Ac2CN3Cl (No. 65) | r2SCAN | nearest-neighbour bond length d(C–N): 1.23 Å | nearest-neighbour bond length d(Ac–N): 2.44 Å | nearest-neighbour bond length d(Ac–Cl): 3.26 Å
Ca2RbCsP2 (No. 99) | r²SCAN+rVV10 shifted to the HSE06 gap | ordinary-ray index of refraction at a wavelength of 589 nm: 2.56 | nc(589 nm): 2.58
TaHfY2N4 (No. 10) | r2SCAN | mean Y Bader volume: 12.7 Å3 | mean Hf Bader volume: 11.0 Å3 | mean Ta Bader volume: 11.7 Å3 | mean N Bader volume: 13.0 Å3
AlFeSrO4 (No. 82) | r²SCAN+U | me* (DOS): 39 m_0 | conduction band effective density of states Nc at 300 K: 6.2e+21 cm⁻³ | energy of the next same-spin conduction band above the lowest conduction band: 0.14 eV | hole eff. mass: 21 m_0 | effective hole mass for density of states calculations: 19 m_0 | valence-band effective DOS at 300 K: 2e+21 cm⁻³
C14H20N2O2 (No. 4) | r²SCAN+rVV10 | mean C Bader volume: 8.9 Å3 | mean H Bader volume: 6.0 Å3 | mean O Bader volume: 16.6 Å3 | mean N Bader volume: 10.3 Å3
Au3Mg2Ca3 (No. 193) | r2SCAN | EFG tensor eigenvalue Vzz for Ca: -1.21 ×10²¹ V/m² | EFG asymmetry parameter η at the Ca site: 0.63 | magnitude of the Ca quadrupole coupling constant: 1.19 MHz | highest zero-field quadrupole resonance frequency of the Ca nuclei: 0.245 MHz | EFG tensor eigenvalue Vzz for Mg: -0.49 ×10²¹ V/m² | EFG asymmetry parameter η at the Mg site: 0.00
KSb2PO12S2 (No. 2) | r2SCAN | bulk-to-shear modulus ratio: 1.72 | longitudinal sound velocity: 3.83 km/s | transverse acoustic velocity: 2.19 km/s | average sound velocity: 2.43 km/s | ΘD: 298 K | minimum lattice contribution to the thermal conductivity: 0.78 W m⁻¹ K⁻¹
Sr2Ca2Sb2S (I4/mmm) | HSE06 | calculated minimum direct band gap: 1.68 eV | calculated Eg (with SOC): 1.23 eV | calculated smallest direct gap including spin–orbit coupling (SOC): 1.49 eV
Mo2Ta5 (No. 2) | r2SCAN | volume: 17.3 Å³/atom
Pt2RhMo (No. 25) | r2SCAN | ε″ (interband, 3 eV): 23 | ε″ (interband, 5 eV): 6.6
PtRhZr2 (No. 38) | r2SCAN | electronic density of states N(EF) with SO coupling: 0.70 per eV per atom | SOC-corrected cohesive energy: 6.42 eV/atom
Rh2Mg2La (No. 139) | r2SCAN | reflectivity at 450 nm: 56 % | reflectivity at 550 nm: 54 % | reflectivity at 633 nm: 56 % | reflectivity at 650 nm: 56 %
SrP2O6 (C2/c) | r²SCAN+SOC | r²SCAN bandgap including SOC: 6.45 eV; vs experimental value: SrP2O6 (amorphous): optical gap 6.8 eV (VUV transmission edge)
2H-chromium disulfide | r²SCAN+rVV10 | in-plane electron effective mass m*ab: 3.4 m_0 | electron m* (∥ c): 10 m_0
CaSHBr (No. 186) | r²SCAN+rVV10 | mean Ca Bader volume: 13.9 Å3 | mean H Bader volume: 6.8 Å3 | mean S Bader volume: 34.1 Å3 | mean Br Bader volume: 41.5 Å3
Pr5Si4 (No. 92) | r2SCAN | worst-axis resistivity scaling figure of merit ρ0 × λ: 53.4 ×10⁻¹⁶ Ω m² | degree of transport spin polarisation: 38 %
PaGaLiCl6 (No. 163) | r²SCAN+rVV10 shifted to the HSE06 gap | E_onset (direct absorption, α = 1/μm): 4.57 eV | calculated onset–gap separation (E_onset − E_gap): 1.21 eV | E_onset (direct absorption, α = 10/μm): 5.33 eV | α_direct at λ = 589 nm: 0.00 per μm | ideal solar conversion efficiency of a 0.5 micron thick PV cell without phonon-assisted absorption: 0.5 %
Sr11(CN2)2N6 (P42/mnm) | r2SCAN | bulk-to-shear modulus ratio: 2.55 | longitudinal sound velocity: 4.72 km/s | transverse acoustic velocity: 2.40 km/s | average sound velocity: 2.69 km/s | ΘD: 295 K | minimum lattice contribution to the thermal conductivity: 0.72 W m⁻¹ K⁻¹
C19H20INO3 (No. 1) | r²SCAN+rVV10 | ⟨q_Bader⟩(C): 0.13 e | ⟨q_Bader⟩(H): 0.15 e | ⟨q_Bader⟩(O): -1.20 e | ⟨q_Bader⟩(N): -1.29 e | ⟨q_Bader⟩(I): -0.72 e
Li5AgS3 (C2/c) | HSE06 | calculated minimum direct band gap: 3.38 eV | calculated Eg (with SOC): 3.37 eV
FeRuIrGe (F-43m) | r2SCAN | site-resolved magnetic moment (Fe): 3.34 μB | site-resolved magnetic moment (Ru): 0.77 μB | site-resolved magnetic moment (Ir): 0.47 μB
trirutile Cr2TeO6 | r²SCAN+SOC | magnetocrystalline anisotropy K: -0.15 MJ/m³ | MAE: -0.045 meV per magnetic atom
Ba8Pt2Au3 (C2/m) | r2SCAN | calculated energy gap: 0.00 eV
PdIr2RuLa6 (No. 146) | r2SCAN | color coordinate L*: 75 | CIELAB a*: 0.00 | colour coordinate b*: -1 | CIE 1976 a,b chroma: 1
Mn5Fe (C2/m) | r2SCAN | volume scaling exponent of the magnetic moment: 0.77 | K: 89.7 GPa
Mg2AgN (Cmcm) | r2SCAN | ⟨ε2^inter⟩ (800–2500 nm): 12
NpTl3I2Br6 (No. 12) | r²SCAN+U | EFG tensor eigenvalue Vzz for I: 60.4 ×10²¹ V/m² | EFG asymmetry parameter η at the I site: 0.12 | magnitude of the I quadrupole coupling constant: 1004 MHz | highest zero-field quadrupole resonance frequency of the I nuclei: 300 MHz
Sc8Ru2In (Imm2) | r2SCAN | ⟨q_Bader⟩(Sc): 1.27 e | ⟨q_Bader⟩(Ru): -3.75 e | ⟨q_Bader⟩(In): -2.66 e
C2H2BrN3Zn (No. 14) | r²SCAN+rVV10 | elastic constant C44: 5.2 GPa | elastic constant C55: 4.9 GPa | elastic constant C66: 12.3 GPa | elastic constant C15: -1.7 GPa | elastic constant C25: -4.4 GPa | elastic constant C35: 1.5 GPa
Au6SrGe2 (No. 12) | r2SCAN | reflectivity at 450 nm: 53 % | reflectivity at 550 nm: 59 % | reflectivity at 633 nm: 63 % | reflectivity at 650 nm: 63 %
ZnGa12Al6 (R-3) | r2SCAN | reflectivity at 450 nm: 89 % | reflectivity at 550 nm: 89 % | reflectivity at 633 nm: 90 % | reflectivity at 650 nm: 90 %
AgZr4Sc5 (No. 123) | r2SCAN | elastic constant C11: 127 GPa | elastic constant C12: 32.2 GPa | elastic constant C13: 58.2 GPa | elastic constant C33: 104 GPa | elastic constant C44: 48.1 GPa | elastic constant C66: 23.1 GPa